First-principles data

At the DFT-PBEsol level, a (100)-oriented slab of ZrAu₂Al₂ (≈8 Å thick, Al → Sn substitution at the outermost Al sites) shows a mean distance to the nearest neighbour of 2.622 Å, a height between the outermost atoms of 7.376 Å and a distance from a replaced site to the nearest atom of the rest of the film of 2.725 Å.

At the DFT (r2SCAN) level, the (110) surface plane of CoNi₄ (I4/m) (11.6 Å thick layer) shows a mean distance to the nearest neighbour of 2.395 Å, a distance between the film's outermost nuclei of 10.65 Å and a shortest distance between two atoms of 2.343 Å.